DFT results

According to GGA-PBEsol, a neutral Au-site vacancy (next to 4 Ag and 8 Au) in AgAu2 in I4_1/amd, tetragonal (supercell of 24 atoms, under silver-rich conditions) has a defect formation enthalpy ΔHf of 0.68 eV. According to r²SCAN, a neutral Al vacancy (site 1 of 3) in NbRu5NiAl5 in I-4m2 (24-atom cell) has an electronic DOS in a window of about ±0.4 eV centered on the Fermi energy of 0.619 states/eV per atom. At the HSE06 level, a neutral In-on-Ca antisite (14-fold site) in Ca5Cu2In in Fmmm, orthorhombic (relative to the pure elements, supercell of 32 atoms) (remark: doubtful: it includes the strain energy of another functional's geometry) shows a defect formation enthalpy ΔHf of -0.39 eV. At the PET-OMAD-S (machine-learned potential) level, a Mo5Ta3(100) slab in I4mm, tetragonal (film 11.2 angstroms in thickness) shows a surface energy per unit area of 2.95 J/m². According to HSE06, Ga3Ir4La2Sc in C222, orthorhombic has an electronic DOS in a window of about ±0.4 eV centered on the Fermi energy of 0.423 states/eV per atom. According to SOGGA11, zinc-blende AlP in F-43m has an arithmetic mean of the Voigt and Reuss shear moduli of 39.97 GPa, a Hill-averaged Young's modulus of 104.2 GPa, an elastic stiffness coefficient c11 of 122.8 GPa, an elastic stiffness coefficient c12 of 71.62 GPa, an elastic stiffness coefficient c44 of 53.89 GPa and a polycrystalline Poisson's ratio ν (Hill average) of 0.304. According to HSE12, Ag3Cu3Ru2 in C2/m, monoclinic has a calculated band gap of 0.00 eV. At the HISS level, a GaMgNiRu(110) slab in F-43m, cubic (film 10.5 angstroms in thickness) (remark: doubtful) shows an electronic DOS in a window of about ±0.2 eV centered on the Fermi energy of 0.360 states/eV per atom. At the HSE06 level, a Cd2MgSe5Sn2(11-20) slab in R3m, rhombohedral (film 6.1 angstroms in thickness) shows an ionization potential (IP) of 4.62 eV. According to SCAN+rVV10, an O7Ti2V2(010) slab in P-1, triclinic (film 15.0 angstroms in thickness) (remark: doubtful: it includes the strain energy of another functional's geometry) has a surface energy per unit area of 1.25 J/m². According to HISS, a neutral La-site vacancy (next to 6 B, 2 La and 12 Ni) in BGaLaNi3 in P-31m, trigonal (36-atom supercell) has an electronic DOS in a window of about ±0.4 eV centered on the Fermi energy of 0.304 states/eV per atom. At the HSE06 level, a Ga4Y(100) slab in Imma, orthorhombic (film 8.8 angstroms in thickness) (remark: doubtful: it includes the strain energy of another functional's geometry) shows a surface energy per unit area of 0.87 J/m². According to BEEF-vdW, Cd incorporated on the Ag sublattice in AgAl3Cu4 in Pmma, orthorhombic (on 1 of 4 sublattice sites) (remark: doubtful: it includes the strain energy of another functional's geometry) has an energy of substitution of 0.38 eV. According to r²SCAN, a Co3Cu4(11-20) slab in R3m, rhombohedral (film 3.7 angstroms in thickness) (remark: doubtful) has a spin polarization P close to the Fermi level of -47.12 %. At the PBEsol+DMFT level, Ba2O5RuSr in Immm, orthorhombic shows a largest paramagnetic-state d-shell local moment at long times of 1.238 μB, a max. d-shell μ_inst of 1.841 μB and an effective mass enhancement of 2.985. According to GGA-PBEsol, a CuHfSc(100) slab in P4/nmm, tetragonal (film 4.7 angstroms in thickness) has an electronic DOS in a window of about ±0.2 eV centered on the Fermi energy of 1.473 states/eV per atom.